Computed values

When ordered HfZrCSe0.5S0.5 in P-6m2, #187 (3 + 3 superlattice) is calculated with HSE, the energy of formation is -1.44 eV/atom.
When CuPtCo2O4 in P2/c, #13 (2 + 2 superlattice) is calculated with SCAN (remark: doubtful: it includes the strain energy of another functional's geometry), the energy of formation is -1.21 eV/atom.
When SrAuBi in P63mc, #186 is calculated with optB86b-vdW (remark: doubtful: it includes the strain energy of another functional's geometry), the energy of formation is -0.75 eV/atom.
When Ti4CrMoCo2 in P4/mmm, #123 (1 + 1 superlattice) is calculated with MACE-MPA-0 (machine-learned potential), the energy of formation is -0.23 eV/atom.